Computed values

compound	space group	theory	elastic Debye temperature θD [K]
Pt5Rh	Cmmm, no. 65	DFT-PBEsol	281.7